monoclinic Bi$_2$Sb$_2$STe$_5$ (space group P2/m, no. 10), +1% biaxial strain in the (001) plane by r2SCAN+D3(BJ) => volume 32.8 Å³ per atom
trigonal WPdTe$_3$Se (space group P3m1, no. 156) by RPA@r2SCAN (remark: doubtful: it includes the strain energy of another functional's geometry) => energy of formation -0.05 eV per atom
monoclinic Cd$_2$Al$_2$SiGeO$_8$F$_2$ (space group C2, no. 5), -0.8% uniaxial strain along [010] by PET-OMAD-S (machine-learned potential) => energy relative to the unstrained cell 0.506 meV/atom, uniaxial stress, positive in tension -1.839 GPa
orthorhombic In$_6$PAs$_5$ (space group C222, no. 21) by r2SCAN => volume 28.0 Å³ per atom